DFT results

MACE-MPA-0 (machine-learned potential) gives Pt2PbGa2 (P63/mmc) an atomic volume of 20.2 Å³ per atom.

PET-OMat-S (machine-learned potential) gives Cu8Ga (I4/mmm) an elastic stiffness constant C44 of 68.49 GPa, a Poisson's ratio (Hill) of 0.348, a longitudinal wave velocity of the polycrystalline aggregate of 4.707 km s⁻¹, a polycrystalline shear wave velocity of 2.270 km s⁻¹ and an elastic-constant Debye temperature TD of 330.5 K.

PET-OMat-S (machine-learned potential) predicts that CrV2CN2 (I4/mmm) (remark: not the ground state) has a VRH shear modulus G of 136.9 GPa, a Young's modulus (Voigt–Reuss–Hill average) of 350.3 GPa, an elastic stiffness constant C11 of 487.0 GPa, an elastic stiffness constant C12 of 246.9 GPa, an elastic stiffness constant C13 of 143.6 GPa and an elastic stiffness constant C33 of 384.1 GPa.

HSE06+D3(BJ) predicts that Se2Br (C2/m) (with the lattice vectors of Se2Cl) has a calculated Eg (direct) of 1.578 eV.

DFT (r2SCAN) predicts that Fe7Ni2 (P-31m) has an atomic volume of 11.8 Å³ per atom.

DFT (r2SCAN) gives Ba4NiBiO8 (Cmmm) (+1.5% uniaxial strain along [001]) a density of states within about 0.4 eV of the Fermi energy of 0.147 states/eV per atom, an E(ε) − E(0) of 1.552 meV per atom and an applied uniaxial stress (σ > 0 for tension) of 2.289 GPa.

DFT (PBEsol) gives Pd5PbP (P4/mmm) a lowest ω_opt(Γ) (< 0 if imaginary) of 73.72 1/cm.

DFT (r2SCAN) predicts that Mg2GeS4 (P-3m1) has an atomic volume of 20.4 Å³ per atom.

DFT (PBEsol) gives Hg2Zn3S5 (R3m) (-1% uniaxial strain along [1-100]) an E(ε) − E(0) of 0.475 meV per atom and an applied uniaxial stress (σ > 0 for tension) of -0.636 GPa.

rev-vdW-DF2 gives VW3Se8 (Imm2) an atomic volume of 20.4 Å³ per atom.

DFT (PBEsol) predicts that Sn2ZnO2Cl2 (C2/m) has a formation energy from the elements of -1.29 eV/atom.

PET-OMat-S (machine-learned potential) gives VFe2Pd6 (Fmmm) a lowest ω_opt(Γ) (< 0 if imaginary) of 103.9 1/cm.

hybrid DFT (HSE06) predicts that Sr3Sc3Ge2NbO14 (P321) has a formation energy from the elements of -3.01 eV/atom.

hybrid DFT (HSE06) predicts that Li2NiO2 (P-3m1) (ferromagnetic alignment) has a calculated bandgap of 4.93 eV.

MACE-MPA-0 (machine-learned potential) gives HfMo3W2N6 (P3m1) (remark: without LO-TO splitting) a highest Γ-point phonon frequency of 595 1/cm.

r2SCAN+rVV10 predicts that Cr2OSBr2 (Pmmn) (external pressure of 1 GPa) has a maximum spin magnetic moment on a single atom of 2.745 Bohr magnetons.